We ran HISS on a regular Ge-Ge bond with added NH near the interface of nitrided GeO2 on Ge(001) (1.1 Å deep in Ge, measured from interface 2) (remark: one site in one model; one charge is only metastable; a lower structure may be missing; the defect moves or rebonds away from this site; its rebonding leaves an atom further out short of a bond; the same calculation in HSE06 missed its lab check) and found that its Fermi energy relative to the Ge VBM at which charge states +2 and 0 are equally stable is -0.45 eV.

When a Si3≡Si• dangling bond near the Si2N2O/Si(001) interface (1.0 Å into the Si from interface 2, total charge 0, reaction: Si• + H2O → Si-OH + H) is calculated with HISS + transition-state theory with a kT/h prefactor (remark: one path at one site in one model; the bonds that change differ from those named; the released atom ends up bonded, not free; not checked against measurements), the base-10 logarithm of the reverse rate constant (s⁻¹) including zero-point energy at 125 °C is -5.8 and the base-10 logarithm of the reverse rate constant (s⁻¹) including zero-point energy at 400 °C is 2.1.